Calculated properties

SiO2 film on the Si(001) substrate in model 2, Si atom (bonded to 1 O at 1.66 Å and 3 Si at 2.33 to 2.47 Å; 1.4 Å from the defect's centre; 0.3 Å into the amorphous SiO2 from the interface) at an O vacancy (charge 0; 1.4 Å into the amorphous SiO2 from the interface) in a stack | HSE06 hybrid DFT (remark: one small model of the interface) | silicon partial atomic charge (IAO scheme, ground state): 0.44 e